DFT (r2SCAN) predicts that the (02-21) surface of Li2Ga7 (space group R3m) (remark: may be polar) has a specific surface energy of 0.85 J m-2. DFT (r2SCAN) predicts that orthorhombic Yb-Sn compound Yb₃Sn₅ (space group No. 63) has an enthalpy of formation of -0.59 eV atom⁻¹. DFT (r2SCAN) predicts that monoclinic Ti₃ON (space group No. 12) has an enthalpy of formation of -1.94 eV atom⁻¹. DFT (PBEsol) predicts that cubic yttrium hexaboride (space group No. 221) has a calculated bandgap energy of 0.00 eV. r²SCAN+DMFT at 600 K with a fixed double counting, paramagnetic, from the conductivity under 0.5 eV predicts that Cu2Sb-type MnAlGe (space group P4/nmm) (double counting: fixed, kelvin: 600, wavelength: 633) has a plasma energy from the DMFT conductivity integrated up to 0.5 eV of 2.75 eV. r²SCAN with the gap of HSE06, with independent particles predicts that orthorhombic magnesium tetraboride (space group No. 62) has a film extinction coefficient at 365 nm of 0.82 and an index of refraction of the film at 365 nm of 3.58. DD-RSH-CAM with spin-orbit coupling gives trigonal SrGaGeH (space group No. 156) a calculated bandgap energy of 0.91 eV. Boltzmann equation in r²SCAN gives Ba6ZrS8 (space group Fm-3m) a fraction of the phonon thermal conductivity carried by interband tunneling at 300 K (r2SCAN BTE) of 6.24 %, a lattice thermal conductivity anisotropy ratio κ_max/κ_min at 300 K (BTE, r2SCAN) of 1.00, a r2SCAN phonon thermal conductivity κph in the direction of poorest heat conduction at 300 K of 2.43 W/mK, a mean fractional phonon linewidth at T = 300 K from r²SCAN Boltzmann transport calculations of 2.89 % and a κl,avg (300 K, phonon BTE, r2SCAN) of 2.43 W/mK. DFT (r2SCAN) gives CsLuCdTe3 (space group Cmcm) a lattice thermal conductivity κa at 300 K from r2SCAN BTE calculations of 1.32 W/mK, a lattice thermal cond. κ_latt ∥ b (T = 300 K, r2SCAN, Boltzmann eq.) of 0.33 W/mK, a c-axis κ_lat at 300 K from first-principles Boltzmann transport (r²SCAN) of 0.84 W/mK, a mean free path above which phonons carry half of the heat at 300 K (Boltzmann transport, r²SCAN) of 11.6 nm, a directionally averaged lattice thermal conductivity κl at 300 K for a monoisotopic composition (Peierls–Boltzmann equation, r2SCAN) of 0.84 W/mK and a τ_4ph⁻¹/τ_tot⁻¹ for heat-carrying modes (r2SCAN-BTE, T = 300 K) of 16.7 %. phonons alone in r²SCAN, at 300 K gives tetragonal La₂PdAl₄Ge₂ (lanthanum palladium aluminum germanide) (space group No. 139) an electron mean free path λ at 300 K (r2SCAN) of 4.4 nm. Experimentally, CrAl7 (C2/m) has a formation enthalpy of -22.4 kcal/mol, or -0.121 eV/atom (298 K). DFT (r2SCAN) gives orthorhombic Cr-Al compound CrAl₇ (space group No. 65) an enthalpy of formation of -0.06 eV atom⁻¹. r²SCAN+U+rVV10 predicts that SrCa3V4O12 (space group Pm) has a magnetization M of 0.00 Bohr magnetons per atom. DFT (r2SCAN) gives the (100) face of cubic Mg₃SnO (magnesium tin oxide) (space group No. 221) a specific surface energy of 1.06 J m-2. PBEsol+U, on the structure from r²SCAN+U predicts that monoclinic Fe₃(P₂O₇)₂ (space group No. 14) has an ion-clamped dielectric constant of 3.97. r²SCAN+U predicts that the (211) inverse trirutile Cr₂WO₆ surface has a specific surface energy of 1.53 J m-2. DFT (r2SCAN) gives orthorhombic V-Fe-Al compound VFe₁₄Al (space group No. 65) a largest atom-resolved magnetic moment of 2.83 Bohr magnetons, a net magnetization of 2.06 T and an unsigned degree of spin polarisation at EF of 23 %.